Crystal; Symmetry; Case; Functional; Remark; Energy of substitution [eV]
beta-BiI; C2/m; Cl substituting for I (site 2 of 2), 1 in 12; SevenNet-0 (machine-learned potential); doubtful: it includes the strain energy of another functional's geometry; -0.44
KAg2AlF6; R-3; Hg substituting for Al, 1 in 4; PET-OMat-S (machine-learned potential); -; 8.90
NbOBr2; -; vanadium-for-Nb substitution in a sheet, 1 in 8; r2SCAN+SOC; doubtful: it includes the strain energy of another functional's geometry; 0.90
orthorhombic Au2Cu3Zn3; Pmmm; Ni-for-Cu substitution (next to 4 Au, 4 Cu and 4 Zn), 1 in 12; HSE06 hybrid DFT; -; 0.17